DFT results

Crystal & Symmetry & System & Functional & Remark & Result \\
\hline
GeHf$_3$O$_8$ & I$\bar{4}$2m, no. 121 & hydrogen interstitial defect (H$_{\mathrm{i}}$) & DFT-HSE06 & further charges may be stable & transition level above valence band (+1/-1) 4.30 eV; transition level below conduction band (+1/-1) 2.09 eV \\
O$_9$S$_2$TlV & P2$_1$2$_1$2$_1$, no. 19 & oxygen vacancy defect (Va$_{\mathrm{O}}$), Wyckoff position 4a at (0.05, 0.59, 0.36), chemical potentials most favourable to the defect & r2SCAN with HSE06 band edges & further charges may be stable & formation energy with Fermi level in mid gap 0.52 eV \\
HfO$_2$ (hafnium oxide) & Pca2$_1$, no. 29 & calcium incorporated on the hafnium sublattice (Ca$_{\mathrm{Hf}}$) & r2SCAN with HSE06 band edges & further charges may be stable & transition level above valence band (-1/-2) 1.10 eV; transition level below conduction band (-1/-2) 4.98 eV \\
BaAgScSe2S & Cmcm & (001) surface, ending in half a plane of BaAgS over Se & DFT-r2SCAN & - & outer atoms move out from slab middle (Ba) -0.42 Å; outer atoms move out from slab middle (S) 0.01 Å; outer atoms move out from slab middle (Ag) -0.04 Å \\
La$_4$O$_8$Si & Pnma, no. 62 & lanthanum vacancy defect (Vac$_{\mathrm{La}}$), 4c site (0.22, 0.25, 0.03) & r2SCAN with HSE06 band edges & - & transition level above valence band (+1/0) 1.02 eV; transition level below conduction band (+1/0) 4.68 eV; transition level above valence band (-2/-3) 1.56 eV; transition level below conduction band (-2/-3) 4.14 eV \\
Hg$_3$Rb$_2$S$_4$ & Ibam, no. 72 & rubidium self-interstitial (Rb$_{\mathrm{i}}$), at the allowed chemical potentials that minimize its formation energy & r2SCAN+rVV10 with HSE06 band edges & further charges may be stable & formation energy with Fermi level at valence band top (charge +1) 0.61 eV \\
AsO$_8$Sc$_2$V(101) slab & I$\bar{4}$m2, no. 119 & terminated by Sc over 2 O, O and VO, from the bulk band edges & DFT-r2SCAN & - & electron affinity 3.24 eV \\
C$_8$H$_4$O$_4$Sn(001) slab & C2, no. 5 & terminated by H over H and C, from the bulk band edges & DFT-HSE06 & - & electron affinity 2.20 eV \\
TlNdS2 & R-3m & S vacancy & DD-RSH-CAM & 4f levels left out & transition level above valence band (+2/+1) 1.34 eV; transition level below conduction band (+2/+1) 1.04 eV; transition level above valence band (+1/0) 1.49 eV; transition level below conduction band (+1/0) 0.89 eV \\
CaAs2O6 & P-31m & La on Ca's site, in the growth that favours it most & r2SCAN with HSE06 band edges & - & formation energy with Fermi level at valence band top (charge +1) -2.91 eV; formation energy with Fermi level at valence band top (charge -1) 7.52 eV \\
Sc$_2$Te$_4$Y(001) slab & C2/m, no. 12 & terminated by Sc over Te & r2SCAN+rVV10 & - & work function 2.78 eV \\
Al$_2$Bi$_2$Ga$_2$O$_9$(010) slab & Pbam, no. 55 & terminated by Bi (out of BiGa) over 2 O, Ga (out of BiGa) and O & DFT-r2SCAN & - & surface energy 0.90 J/m² \\